DFT results

crystal & space group & system & method & remark & result \\
\hline
Ga$_{3}$Fe$_{7}$ & C2/m & (110) facet, 10.5 Å thick film & DFT-PBEsol & doubtful & degree of spin polarisation around E$_{F}$ -41.92 % \\
Ti5O9 & P-1 & As substituting for O (site 8 of 9), 1 in 18 & DFT (r2SCAN) & doubtful & degree of spin polarisation around E$_{F}$ 33.97 %; total magnetization of the cell 0.995 Bohr magnetons \\
C15 Co$_{2}$Nb & - & Lu-for-Nb substitution (Lu$_{Nb}$), substituted fraction x = 1/8 & hybrid DFT (HSE06) & - & degree of spin polarisation around E$_{F}$ 3.44 %; maximum local spin moment 1.918 Bohr magnetons \\
SnAuEr & P6$_{3}$mc & (10-10) facet, 4.0 Å thick film & DFT-PBEsol & - & degree of spin polarisation around E$_{F}$ -77.49 %; maximum local spin moment 2.373 Bohr magnetons \\